Simulation summary

MgHf2B6 (P6/mmm, #191) | PET-OMat-S (machine-learned potential) | shear modulus (Hill average) 203.4 GPa | Young's modulus (Hill average) 463.5 GPa | elastic constant C11 530.0 GPa | elastic constant C12 71.88 GPa | elastic constant C13 80.18 GPa | elastic constant C33 413.1 GPa